According to r²SCAN+rVV10, the etch step (*Si)(*SiH)2SiH + H2O(g) → (*Si)(*SiH)2Si(OH) + H2(g) (H2O replacing H) on Si(110) with a single hydrogen atom chemisorbed on each first-layer silicon atom (1.25 nm² cell) has a length of the new Si-O bond in the product of 1.66 Å.
At the r²SCAN+rVV10//rev-vdW-DF2 level, the reaction 2 TiSi(s) + Si2H6(g) → 2 TiSi2(s) + 3 H2(g) (remark: not checked against measurements) shows an electronic reaction energy of -0.53 eV, a reaction free energy with each gas at 1 bar (200 °C) of -1.56 eV, a reaction free energy with each gas at 1 bar (300 °C) of -1.75 eV and a reaction free energy with each gas at 1 bar (400 °C) of -1.94 eV.
At the B2GP-PLYP-D3(BJ)//ωB97X-D3(BJ) level, the gas-phase ion-pair dissociation e⁻ + SbFBr2 → SbFBr⁺ + Br⁻ + e⁻ (remark: not checked against measurements) shows a thermochemical threshold energy at 0 K of 7.93 eV.
According to scalar-relativistic r²SCAN, an isolated neutral Cd–Au atom pair (lowest electronic state found) has a highest occupied orbital energy (0.4 Å apart) of -5.26 eV, a highest occupied orbital energy (0.45 Å apart) of -5.76 eV, a highest occupied orbital energy (0.5 Å apart) of -6.57 eV, a highest occupied orbital energy (0.6 Å apart) of -2.60 eV, a highest occupied orbital energy (0.7 Å apart) of -2.58 eV and a highest occupied orbital energy (0.8 Å apart) of -3.55 eV.
At the RPBE//rev-vdW-DF2 level, the reaction SiBr2I* → SiBrI* + Br* on Si-terminated C54-TiSi2(111) (remark: not checked against measurements) shows a reaction energy (each species adsorbed separately) of -0.07 eV.
According to RPBE//rev-vdW-DF2, the surface reaction CH2CCHCCH2_ads → CH2CCH_ads + CH2C_ads at the Al/Sc-terminated (111) surface of Al3Sc (remark: not checked against measurements) has a reaction energy (each species adsorbed separately) of 0.19 eV.
At the ωB97M-V/C-PCM//B3LYP-D4 level, the aqueous cleavage of the Si-C bond of Si(OH)3-CH2SiH3 (a cluster model of SiC or SiCO) by HF with H3O⁺ (3 further explicit waters, etchant at 1 mol/L, its parts already together, an alternative to the lowest path found, direct path with no adduct) (remark: this method missed its lab check) shows a Gibbs energy barrier at 25 °C (largest rise from the reactants or any minimum reached first) of 151.6 kJ/mol.
At the optB88-vdW on rev-vdW-DF2 geometries level, an ordered monolayer of the phosphonic acid C8H19O3P (R-PO(OH)2 → RPO3* + H2, R = octyl) on pristine (110) facet of Mo (3.58 molecules per nm², 1 per cell) (remark: this kind of calculation missed its lab check; such changes were mostly too negative; noisy by about 0.05 eV) shows a change in work function on coating of -1.81 eV.
At the rev-vdW-DF2 level, an ordered monolayer of the alkyne C14H26 (R-C≡CH → RCC* + ½ H2, R = dodecyl) on pristine (110) facet of W (remark: not checked against measurements; a small difference, which magnifies errors) shows a reaction energy per added molecule (on going from 3.54 to 4.04 per nm², negative if favourable) of -3.7 eV and a reaction energy per added molecule (on going from 4.04 to 4.72 per nm², negative if favourable) of -4.4 eV.
At the scalar-relativistic r²SCAN level, an isolated neutral C–Mn atom pair (lowest electronic state found, spin-unrestricted) shows a net number of unpaired spins (0.8 Å apart) of 1, a net number of unpaired spins (0.9 Å apart) of 3, a net number of unpaired spins (1 Å apart) of 3, a net number of unpaired spins (1.1 Å apart) of 3, a net number of unpaired spins (1.2 Å apart) of 3 and a net number of unpaired spins (1.3 Å apart) of 3.
According to ωB97M-V//ωB97X-D3(BJ), the gas-phase dissociation of the loosely bound CH2ClBr⁻ complex into CHClBr⁻ and H (remark: not checked against measurements) has a dissociation energy at 0 K of 3.45 eV.
At the r²SCAN-D4//ωB97X-D3(BJ) level, the gas-phase electron-impact dissociative ionization e + Mo(C6H6)(CO)2 → Mo(C6H6)(CO)⁺ + CO + 2e (remark: not checked against measurements) shows a thermochemical threshold energy at 0 K of 8.84 eV.
At the DFT (r2SCAN) level, the Σ29 (520)[001] symmetric tilt grain boundary in CsCl-type RhAl shows a radius of the largest interstitial hole, to the nearest nucleus of 2.22 Å.
At the RPBE-D3//r²SCAN+rVV10 level, adsorbed O3 on a bare β-Si3N4 (0001) surface (coverage 0.67 per nm², intact) (remark: not checked against measurements; the surface is metastable, as it has a lower form; at best metastable, as a reacted form is lower in r2SCAN+rVV10) shows an adsorption energy (negative if bound) of -2.67 eV.
According to DFT (r2SCAN), an O atom (bonded to 2 Zr at 2.11 to 2.25 Å and 2 Hf at 2.21 to 2.34 Å; 4.3 Å into the orthorhombic Hf0.5Zr0.5O2 from the electrode's outer plane that the polarization points away from) in a stack of orthorhombic-phase Hf0.5Zr0.5O2 layer contacted on both sides by tungsten (001) (remark: one small model of the interface) has a Bader charge of O (ground state) of -1.39 e and a gain of electrons on the atom with a core hole (in the bands within about 1 eV of the Fermi level) of 0.00.
According to rev-vdW-DF2//r²SCAN+rVV10, MoO2Cl2 adsorbed on amorphous HfO2 with 6.7 OH per nm² (coverage 0.84 per nm², intact) (remark: not checked against measurements; one small patch, and a learned potential made the glass) has an adsorption energy (negative if bound) of -1.51 eV.
At the RPBE level, epitaxial Ag strained to the in-plane lattice of Au(111) (remark: the same calculation in r2SCAN+rVV10 missed its lab check on wetting) shows an energy per atom to add monolayer 1 from the unstrained bulk metal (negative if it wets) of -0.01 eV, an energy per atom to add monolayer 2 from the unstrained bulk metal of -0.02 eV, an energy per atom to add monolayer 3 from the unstrained bulk metal of 0.00 eV, a change in surface energy from the first monolayer, against the bulk metal of -0.03 J/m², a binding energy per atom of the first monolayer against free atoms (positive if bound) of 2.03 eV and an energy per atom to bury the first monolayer under the substrate's top layer of -0.14 eV.
At the HSE06 on r²SCAN geometries level, an In atom (bonded to 6 O at 2.09 to 2.51 Å) in amorphous phase of In-Ga-Zn-O with 4:2:3 cation stoichiometry (defect-free, quenched sample 1) (remark: such values missed their lab check, which had only other elements; a learned potential made the glass) shows a quadrupole coupling C_Q of ¹¹⁵In of -250 MHz.
At the DFT (PBEsol) level, interstitial Li in Al3Li (Pm-3m) (remark: not checked against measurements) shows an effective formation energy (stoichiometric crystal at 300 °C) of 1.95 eV.
According to HSE06 on r²SCAN geometries, an H atom (neighbours In at 1.91 Å (which has 5 O), In at 2.16 Å (4 O); nearest O at 2.82 and 2.97 Å) at an O vacancy holding one H (charge +1; as H on metal; the missing O was bonded to 3 In; nearest metals In at 2.1 Å, In at 2.3 Å, In at 2.5 Å, In at 3.1 Å and In at 3.2 Å) in amorphous In-Zn oxide (In:Zn = 5:1) (remark: such values missed their lab check, which had only other elements; a learned potential made the glass) has a quadrupole coupling C_Q of ²H of 0.050 MHz and a field-gradient asymmetry η of 0.14.
According to RPBE//rev-vdW-DF2, the reaction Al(Cp)* → Al* + (Cp)* on Al/Co-terminated CoAl(110) has an activation barrier from the adsorbed reactant of 1.55 eV and an energy of the transition state relative to the gas-phase reactant of -0.76 eV.
According to PBEsol ΔSCF on HSE06 geometries, an O atom (bonded to 2 Al at 1.69 to 1.73 Å with an angle of 153°; 5.3 Å into the amorphous Al2O3 from the interface) in a stack of amorphous Al2O3 with an amorphous ZrO2 overlayer (remark: atoms' shifts narrowly missed their lab check; one small model of the interface; includes this model's interface dipole) has a core-level O 1s binding-energy shift (relative to the mean line inside the amorphous ZrO2) of -0.12 eV, an initial-state part of the O 1s shift (relative to the mean line inside the amorphous ZrO2) of -1.21 eV and a final-state (screening) part of the O 1s shift (relative to the mean line inside the amorphous ZrO2) of 1.09 eV.
According to transition-state theory on rev-vdW-DF2//r²SCAN+rVV10, the reaction MeSH → SMe* + H* (by S-H scission, with the H going to the surface's N; MeSH = methanethiol) on clean TiN (100) facet (1.16 nm² cell, gas at 10 Pa) (remark: this method missed its lab check on sticking probabilities; with estimated vibrations) has a log10 of the rate constant of the reaction from the adsorbed state in s⁻¹ (250 °C) of 10.5.
At the PBE0-D3(BJ)//ωB97X-D3(BJ) level, dissociative electron ionisation of an isolated OsOCl molecule into OsCl⁺, atomic oxygen and 2 outgoing electrons (remark: not checked against measurements) shows a thermochemical threshold energy at 0 K of 14.40 eV.